First-principles data

When W9Se13S17 (P1) is calculated with an optimally tuned hybrid (PBE-based, with a spin-orbit correction), the computed excess of the least direct gap over the band gap, by the optimally tuned hybrid is 0.01 eV.

We ran an optimally tuned hybrid (PBE-based, with a spin-orbit correction) on MgTe (magnesium telluride) (Pm-3n) and found that its computed excess of the least direct gap over the band gap, by the optimally tuned hybrid is 0.00 eV.

We ran an optimally tuned hybrid (PBE-based, with a spin-orbit correction) on Bi2S3 (bismuth sulfide) (R-3m) and found that its computed excess of the least direct gap over the band gap, by the optimally tuned hybrid is 0.00 eV.

When LiSc2TaO6 (Pmn21) is calculated with an optimally tuned hybrid (PBE-based, with a spin-orbit correction), the computed excess of the least direct gap over the band gap, by the optimally tuned hybrid is 0.00 eV.

When BaO (barium oxide) (P6222) is calculated with an optimally tuned hybrid (PBE-based, with a spin-orbit correction), the computed excess of the least direct gap over the band gap, by the optimally tuned hybrid is 0.43 eV.

When BaY2Te4 (barium yttrium telluride) (Pnma) is calculated with an optimally tuned hybrid (PBE-based, with a spin-orbit correction), the computed excess of the least direct gap over the band gap, by the optimally tuned hybrid is 0.00 eV.

We ran an optimally tuned hybrid (PBE-based, with a spin-orbit correction) on GaPO4 (I41) and found that its computed excess of the least direct gap over the band gap, by the optimally tuned hybrid is 0.31 eV.

We ran an optimally tuned hybrid (PBE-based, with a spin-orbit correction) on InCdMgCuSe4 (I-4) and found that its computed excess of the least direct gap over the band gap, by the optimally tuned hybrid is 0.00 eV.

When Rb4Al4Si19 (rubidium aluminum silicide) (R3c) is calculated with an optimally tuned hybrid (PBE-based, with a spin-orbit correction), the computed excess of the least direct gap over the band gap, by the optimally tuned hybrid is 0.08 eV.

When BaPdO2 (barium palladium oxide) (Pnma) is calculated with an optimally tuned hybrid (PBE-based, with a spin-orbit correction), the computed excess of the least direct gap over the band gap, by the optimally tuned hybrid is 0.13 eV.

We ran an optimally tuned hybrid (PBE-based) on CaCO3 (Cmcm) and found that its computed excess of the least direct gap over the band gap, by the optimally tuned hybrid is 0.36 eV, its tuned share of exact exchange at short range is 37.1 % and its spread of the Wannier function that it's tuned on is 1.45 Å².

We ran an optimally tuned hybrid (PBE-based) on wurtzite AlN (P63mc) and found that its computed excess of the least direct gap over the band gap, by the optimally tuned hybrid is 0.00 eV, its tuned share of exact exchange at short range is 30.0 % and its spread of the Wannier function that it's tuned on is 1.29 Å².

We ran an optimally tuned hybrid (PBE-based, with a spin-orbit correction) on NaCaAs (F-43m) and found that its computed excess of the least direct gap over the band gap, by the optimally tuned hybrid is 0.01 eV.